DFT results

crystal; symmetry; method; density [g/cm³]; energy above competing phases [meV/atom]; cohesive energy [eV/atom]; states at Fermi level [per eV per atom]
UIrAl; #189; r2SCAN+rVV10; 13.50; -53; 6.53; 0.57